DFT results

Compound; Space group; Method; Result
La2IrPdC; P4/mmm; r2SCAN; "width of hyperbolic range 0.00 eV; mean interband ε2 from 800 to 2500 nm 14"
K2PdF6; No. 164; r²SCAN shifted to the HSE06 gap; "onset of direct absorption at 1 per μm 4.62 eV; calculated onset above band gap 0.23 eV; onset of direct absorption at 10 per μm 6.01 eV; direct absorption at 589 nm 0.00 per μm; efficiency of an ideal solar cell 0.5 μm thick by direct absorption 0.0 %"
SrGa2Br8; No. 12; r²SCAN+rVV10; volume 33.7 Å³ per atom
In2Ga2Sn; No. 127; r2SCAN; "colour CIELAB (L*) 95; colour CIELAB (a*) 0.00; colour CIELAB (b*) -1; colour CIELAB (C*) 1"
CaAl3Si; No. 107; r2SCAN; "electrons per atom (filled shells, Al 3p) 2.3; band centre from the Fermi level (filled shells, Al 3p) -4.00 eV; electrons per atom (filled shells, Si 3p) 3.3; band centre from the Fermi level (filled shells, Si 3p) -3.88 eV"
ZrSeS; No. 186; r²SCAN+rVV10; "electron density of states mass 5.1 m_e; effective density of conduction states at 300 K 2.9e+20 per cm³; distance to the next conduction band 0.00 eV; hole mass 0.46 m_e; hole density of states mass 1.1 m_e; effective density of valence states at 300 K 2.8e+19 per cm³"
KTlReCl6; No. 163; r²SCAN+rVV10; "band centre from the valence band top (filled shells, Re 5d) -2.98 eV; electrons per atom (filled shells, Cl 3p) 5.4; band centre from the valence band top (filled shells, Cl 3p) -2.75 eV"
SrAg2Ga2; No. 139; r2SCAN; "unscreened plasma energy of free electrons 6.33 eV; least unscreened plasma energy over polarisations 4.62 eV; lowest plasmon 10.69 eV; plasmonic quality −ε1/ε2 at 633 nm 1.5; sunlight absorbed by an opaque piece 24 %; daylight through a 10 nm film 36 %"
Ni2RhCu; No. 139; HSE06; calculated band gap 0.00 eV
TiCu4ZnAl2; P4/mmm; r2SCAN; "electrons per atom (filled shells, Ti 3d) 3.1; band centre from the Fermi level (filled shells, Ti 3d) -1.82 eV; electrons per atom (filled shells, Cu 3d) 9.7; band centre from the Fermi level (filled shells, Cu 3d) -3.70 eV; electrons per atom (filled shells, Zn 3d) 10; band centre from the Fermi level (filled shells, Zn 3d) -7.92 eV"
ScMgTl2; No. 123; r2SCAN; "quadrupole coupling size (Mg) 3.43 MHz; highest NQR line (Mg) 1.03 MHz; field gradient Vzz (Tl) -27.2 ×10²¹ V/m²; field gradient's asymmetry (Tl) 0.99"
Sr2Mg(BO3)2; No. 12; r2SCAN; "elastic constant (C11) 254 GPa; elastic constant (C12) 76.4 GPa; elastic constant (C13) 51.5 GPa; elastic constant (C22) 296 GPa; elastic constant (C23) 47.0 GPa; elastic constant (C33) 143 GPa"
KNO2; No. 8; r2SCAN; "nearest neighbours (N–O) 1.26 Å; nearest neighbours (K–O) 2.74 Å"
CsCeSiSe4; P212121; r²SCAN+rVV10; energy of formation -1.49 eV per atom
CaRhIn2; No. 63; r2SCAN; "elastic constant (C44) 34.6 GPa; elastic constant (C55) 58.2 GPa; elastic constant (C66) 26.8 GPa"
KSbI4; C2/m; r²SCAN+rVV10; "bulk over shear modulus 1.84; longitudinal sound speed 2.22 km/s; transverse sound speed 1.25 km/s; mean sound speed 1.39 km/s; Debye temperature 118 K; minimum lattice thermal conductivity 0.22 W/(m K)"
ZnSnO3; R-3c; r2SCAN; "nearest neighbours (Zn–O) 1.92 Å; nearest neighbours (Sn–O) 2.06 Å"
Sr2CaPt; No. 62; r2SCAN; "elastic constant (C44) 5.1 GPa; elastic constant (C55) 19.7 GPa; elastic constant (C66) 14.7 GPa"
PbGa2Sb2O7; No. 155; HSE06; "calculated least direct gap 4.44 eV; calculated band gap with spin-orbit coupling 3.59 eV; calculated least direct gap with spin-orbit coupling 4.07 eV"
La2Rh4Ge3Bi; P-4m2; r2SCAN; "reflectance (450 nm) 44 %; reflectance (550 nm) 45 %; reflectance (633 nm) 51 %; reflectance (650 nm) 53 %"
RbAgSb2S4; No. 15; r²SCAN+rVV10; "elastic constant (C11) 26.8 GPa; elastic constant (C12) 17.8 GPa; elastic constant (C13) 17.3 GPa; elastic constant (C22) 36.9 GPa; elastic constant (C23) 15.8 GPa; elastic constant (C33) 36.8 GPa"
Y2Ni2Zn; No. 71; r2SCAN; "unscreened plasma energy of free electrons 3.91 eV; least unscreened plasma energy over polarisations 2.85 eV; lowest plasmon 13.21 eV; plasmonic quality −ε1/ε2 at 633 nm 0.07; sunlight absorbed by an opaque piece 40 %; daylight through a 10 nm film 24 %"
CeAgI4; P2/m; r²SCAN+rVV10; volume 38.6 Å³ per atom
CoNi2; No. 12; r2SCAN; site moments (Co) 2.02 μB
ScMgNi; I4mm; r2SCAN; "interband ε2 (3 eV) 11; interband ε2 (5 eV) 6.3"
Y6PtSe4; No. 63; r2SCAN; "mean Bader basin volume (Y) 17.8 Å³; mean Bader basin volume (Pt) 42.4 Å³; mean Bader basin volume (Se) 31.3 Å³"
Ba2Rh2Sn; C2/c; r2SCAN; "field gradient Vzz (Sn) -4.40 ×10²¹ V/m²; field gradient's asymmetry (Sn) 0.44"
Rb3YSb2O6; No. 164; r2SCAN; "field gradient Vzz (O) 7.91 ×10²¹ V/m²; field gradient's asymmetry (O) 0.11; quadrupole coupling size (O) 4.90 MHz; highest NQR line (O) 1.47 MHz"
Sr2Cu3Al6; P-62m; r2SCAN; "mean Bader charge (Sr) 1.34 e; mean Bader charge (Cu) -1.80 e; mean Bader charge (Al) 0.45 e"
NaLa6OsI12; No. 148; r²SCAN+rVV10; "electron density of states mass 15 m_e; effective density of conduction states at 300 K 1.5e+21 per cm³; distance to the next conduction band of its spin 0.00 eV; hole density of states mass 11 m_e; effective density of valence states at 300 K 9.8e+20 per cm³; distance to the next valence band of its spin 0.00 eV"
Y3MgIn2; No. 123; r2SCAN; "field gradient Vzz (Mg) 1.15 ×10²¹ V/m²; field gradient's asymmetry (Mg) 0.00; quadrupole coupling size (Mg) 5.55 MHz; highest NQR line (Mg) 1.67 MHz; field gradient Vzz (In) -4.93 ×10²¹ V/m²; field gradient's asymmetry (In) 0.00"
Sc3Cu2Au; P-3m1; r2SCAN; states at the Fermi level 0.61 per eV per atom